First-principles data

With HSE06, we obtain for an ordered Mg<sub>0.5</sub>Zn<sub>0.5</sub>Se(01-18) slab (R3m) (MgZnSe<sub>2</sub>-terminated, with MgZnSe<sub>2</sub> beneath, from the bulk band edges) an ionization potential of 6.6 eV.
With HSE06, we obtain for a SrRuO<sub>3</sub>(100) slab (C2/m) (O-terminated, with Sr beneath, from the bulk band edges) an ionization potential of 5.0 eV.
Calculations on a Ga<sub>2</sub>Si<sub>2</sub>O<sub>7</sub>(010) slab (P2<sub>1</sub>/c) (terminated by 2 O, with Ga beneath, from the bulk band edges) with r²SCAN yield an ionization potential of 8.4 eV.
With r²SCAN, we obtain for an ordered AgAlSe<sub>1.5</sub>S<sub>0.5</sub>(110) slab (C2) (Ag-terminated, with Se beneath, from the bulk band edges) an ionization potential of 5.8 eV.
With r²SCAN, we obtain for a Hf<sub>2</sub>Pd<sub>2</sub>InBi(110) slab (I-42d) (Hf<sub>2</sub>Pd<sub>2</sub>InBi-terminated, with Hf<sub>2</sub>Pd<sub>2</sub>InBi beneath, from the bulk band edges) an ionization potential of 4.4 eV.
Calculations on an Ag<sub>2</sub>CuFeF<sub>7</sub>(11-1) slab (C2/c) (terminated by Ag (out of Ag<sub>3</sub>Fe), with F and F beneath, from the bulk band edges) with r2SCAN+U yield an ionization potential of 6.6 eV.
Calculations on a Ba<sub>2</sub>CaMgAl<sub>2</sub>F<sub>14</sub>(310) slab (C2/c) (terminated by half a plane of F, with 3 F, half a plane of F and 2 F beneath, from the bulk band edges) with r²SCAN yield an ionization potential of 9.3 eV.
With r²SCAN, we obtain for a Sr<sub>3</sub>ZnTa<sub>2</sub>O<sub>9</sub>(10-11) slab (P-3m1) (terminated by half a plane of ZnO<sub>2</sub>, with SrO beneath, from the bulk band edges) an ionization potential of 6.0 eV.
With HSE06, we obtain for an orthorhombic perovskite SrPbO<sub>3</sub>(100) slab (terminated by 2 O, with SrO beneath, from the bulk band edges) an ionization potential of 7.2 eV.
Calculations on the (001) surface of Rb2AgNbS4 (Fddd) (ending in Rb over 2 S, from the bulk band edges) with r2SCAN+rVV10 yield an ionization potential of 4.9 eV.
Calculations on a MnSiO<sub>3</sub>(010) slab (P2<sub>1</sub>/c) (MnO<sub>2</sub>-terminated, with Mn beneath, from the bulk band edges) with r2SCAN+U yield an ionization potential of 5.9 eV.
With HSE06, we obtain for an ordered Ba<sub>0.5</sub>Sr<sub>0.5</sub>CuO<sub>2</sub>(100) slab (Amm2) (SrCuO<sub>2</sub>-terminated, with BaCuO<sub>2</sub> beneath, from the bulk band edges) an ionization potential of 4.7 eV.
Calculations on the (100) surface of MgV2O6 (Amm2) (ending in half a plane of VO over 2 O, from the bulk band edges) with HSE06 yield an ionization potential of 9.2 eV.
Calculations on a rutile NiF<sub>2</sub>(100) slab (F-terminated, with Ni beneath, from the bulk band edges) with HSE06 yield an ionization potential of 9.6 eV.
With r2SCAN+rVV10, we obtain for the (010) surface of In4As3P (Pmm2) (ending in InAs over InP, from the bulk band edges) an ionization potential of 5.1 eV.
Calculations on a C<sub>7</sub>H<sub>3</sub>NO<sub>4</sub>Pb(011) slab (P2<sub>1</sub>/c) (terminated by H (out of C<sub>2</sub>O<sub>2</sub>H<sub>3</sub>), with H (out of ONH), C, half a plane of C, PbO, ON (out of ONH), Pb, C<sub>2</sub>O<sub>2</sub>H<sub>2</sub> (out of C<sub>2</sub>O<sub>2</sub>H<sub>3</sub>) and OH beneath, from the bulk band edges) with HSE06 yield an ionization potential of 6.8 eV.
With HSE06, we obtain for a Mg<sub>2</sub>VO<sub>4</sub>(001) slab (I4<sub>1</sub>/amd) (terminated by half a plane of Mg<sub>2</sub>O<sub>4</sub>, with V and Mg<sub>2</sub>O<sub>4</sub> beneath, from the bulk band edges) an ionization potential of 5.8 eV.
With r²SCAN, we obtain for the (01-12) surface of Cs2NaAl3F12 (R-3m) (ending in half a plane of F over F, from the bulk band edges) an ionization potential of 9.2 eV.
Calculations on a Fe(BF<sub>4</sub>)F(100) slab (C2/c) (F-terminated, with F and FeBF beneath, from the bulk band edges) with r2SCAN+U yield an ionization potential of 6.8 eV.
Calculations on a half-Heusler DyNiBi(100) slab (Ni-terminated, with DyBi beneath, from the bulk band edges) with r²SCAN (remark: 4f levels left out) yield an ionization potential of 3.7 eV.
Calculations on a tetragonal LaFeAsO(113) slab (terminated by Fe<sub>2</sub>As<sub>1.5</sub> (out of Fe<sub>2</sub>As<sub>2</sub>), with La beneath, from the bulk band edges) with r²SCAN yield an ionization potential of 3.7 eV.
With r²SCAN, we obtain for the (001) surface of Sr2CuFeO3S (P4/nmm) (ending in O over Sr, from the bulk band edges) an ionization potential of 2.7 eV.
With HSE06, we obtain for the (110) surface of TeO2 (C2/c) (ending in O over Te, from the bulk band edges) an ionization potential of 6.3 eV.
Calculations on the (010) surface of Ag3PSe4 (Pmn21) (ending in 2 Se over 2 Ag, from the bulk band edges) with r²SCAN yield an ionization potential of 5.4 eV.
Calculations on the (010) surface of Cu(OH)F (P21/c) (ending in OH over CuF, from the bulk band edges) with HSE06 yield an ionization potential of 7.7 eV.
Calculations on a SrAg<sub>2</sub>V<sub>4</sub>O<sub>12</sub>(110) slab (P4/nbm) (terminated by half a plane of SrAg, with 2 O beneath, from the bulk band edges) with r²SCAN yield an ionization potential of 5.3 eV.
Calculations on a PbBi<sub>4</sub>Te<sub>7</sub>(0001) slab (P-3m1) (Te-terminated, with Bi, Te and Bi beneath, from the bulk band edges) with r2SCAN+rVV10 yield an ionization potential of 5.2 eV.
Calculations on a BaMnB<sub>2</sub>O<sub>5</sub>(001) slab (P2<sub>1</sub>/c) (Mn-terminated, with O beneath, from the bulk band edges) with r2SCAN+U yield an ionization potential of 4.7 eV.
Calculations on a SrCuScTe<sub>2</sub>S(011) slab (Cmcm) (Cu-terminated, with Te beneath, from the bulk band edges) with HSE06 yield an ionization potential of 5.3 eV.
Calculations on the (111) surface of BaMgCoF6 (C2/c) (ending in F over F and Co, from the bulk band edges) with HSE06 yield an ionization potential of 6.7 eV.
Calculations on an Ag<sub>2</sub>HgSnSe<sub>2</sub>S<sub>2</sub>(001) slab (C2) (terminated by half a plane of Hg, with Se beneath, from the bulk band edges) with r2SCAN+rVV10 yield an ionization potential of 5.5 eV.
Calculations on a ScSbTe<sub>3</sub>(102) slab (Pnma) (Te-terminated, with Sc beneath, from the bulk band edges) with HSE06 yield an ionization potential of 5.2 eV.